compound; space group; functional; result
intermetallic V6Fe5Ru; Immm; DFT-r2SCAN; "principal component of the electric field gradient at the ruthenium site 0.53 ×10²¹ V/m²; η of the EFG at Ru 0.19; magnitude of the Ru quadrupole coupling constant 5.91 MHz; Ru NQR frequency ν_NQR (highest line) 1.76 MHz"
intermetallic Ti4TaIr5; P4/mmm; DFT-r2SCAN; "principal component of the electric field gradient at the tantalum site 1.12 ×10²¹ V/m²; η of the EFG at Ta 0.00; magnitude of the Ta quadrupole coupling constant 86.2 MHz; Ta NQR frequency ν_NQR (highest line) 18.5 MHz"
LaYPd2In4; Amm2; DFT-r2SCAN; "principal component of the electric field gradient at the lanthanum site 7.19 ×10²¹ V/m²; η of the EFG at La 0.11; magnitude of the La quadrupole coupling constant 35.8 MHz; La NQR frequency ν_NQR (highest line) 7.67 MHz; principal component of the electric field gradient at the yttrium site 5.05 ×10²¹ V/m²; η of the EFG at Y 0.88"
Ti6MnGe2 (titanium manganese germanide); P-62m; DFT-r2SCAN; "principal component of the electric field gradient at the manganese site 4.03 ×10²¹ V/m²; η of the EFG at Mn 0.00; magnitude of the Mn quadrupole coupling constant 32.1 MHz; Mn NQR frequency ν_NQR (highest line) 9.64 MHz; principal component of the electric field gradient at the germanium site 6.54 ×10²¹ V/m²; η of the EFG at Ge 0.00"
LiIn3Cl4 (lithium indium chloride); Pmn21; r2SCAN+rVV10; "principal component of the electric field gradient at the lithium site 0.067 ×10²¹ V/m²; η of the EFG at Li 0.01; magnitude of the Li quadrupole coupling constant 0.065 MHz; Li NQR frequency ν_NQR (highest line) 0.032 MHz"
Ag3Sc3TiS8 (silver scandium titanium sulfide); R-3m; DFT-r2SCAN; "principal component of the electric field gradient at the silver site -2.94 ×10²¹ V/m²; η of the EFG at Ag 0.29; principal component of the electric field gradient at the scandium site 0.42 ×10²¹ V/m²; η of the EFG at Sc 0.55; magnitude of the Sc quadrupole coupling constant 2.24 MHz; Sc NQR frequency ν_NQR (highest line) 0.464 MHz"
F3 K1 O1 Te1; P21; DFT-r2SCAN; "principal component of the electric field gradient at the potassium site 1.29 ×10²¹ V/m²; η of the EFG at K 0.63; magnitude of the K quadrupole coupling constant 1.89 MHz; K NQR frequency ν_NQR (highest line) 1.00 MHz; principal component of the electric field gradient at the tellurium site -70.2 ×10²¹ V/m²; η of the EFG at Te 0.11"
intermetallic W3MoAl; C2/m; DFT-r2SCAN; "principal component of the electric field gradient at the molybdenum site -4.38 ×10²¹ V/m²; η of the EFG at Mo 1; magnitude of the Mo quadrupole coupling constant 2.33 MHz; Mo NQR frequency ν_NQR (highest line) 0.617 MHz; principal component of the electric field gradient at the aluminum site 0.72 ×10²¹ V/m²; η of the EFG at Al 0.20"
strontium dioxide; Immm; DFT-r2SCAN; "principal component of the electric field gradient at the strontium site -4.19 ×10²¹ V/m²; η of the EFG at Sr 0.88; magnitude of the Sr quadrupole coupling constant 30.9 MHz; Sr NQR frequency ν_NQR (highest line) 4.80 MHz; principal component of the electric field gradient at the oxygen site 30.2 ×10²¹ V/m²; η of the EFG at O 0.08"
HfCuAs2 (hafnium copper arsenide); P4/nmm; DFT-r2SCAN; "principal component of the electric field gradient at the hafnium site -1.55 ×10²¹ V/m²; η of the EFG at Hf 0.00; magnitude of the Hf quadrupole coupling constant 126 MHz; Hf NQR frequency ν_NQR (highest line) 27.1 MHz; principal component of the electric field gradient at the copper site 0.56 ×10²¹ V/m²; η of the EFG at Cu 0.00"
Sr2Cu3GaGe4 (strontium copper gallium germanide); P-4m2; DFT-r2SCAN; "principal component of the electric field gradient at the strontium site 2.78 ×10²¹ V/m²; η of the EFG at Sr 0.67; magnitude of the Sr quadrupole coupling constant 20.5 MHz; Sr NQR frequency ν_NQR (highest line) 3.29 MHz; principal component of the electric field gradient at the gallium site -3.56 ×10²¹ V/m²; η of the EFG at Ga 0.00"
intermetallic CaGa6Al2; Immm; DFT-r2SCAN; "principal component of the electric field gradient at the calcium site 1.56 ×10²¹ V/m²; η of the EFG at Ca 0.04; magnitude of the Ca quadrupole coupling constant 1.54 MHz; Ca NQR frequency ν_NQR (highest line) 0.330 MHz; principal component of the electric field gradient at the aluminum site -1.01 ×10²¹ V/m²; η of the EFG at Al 0.07"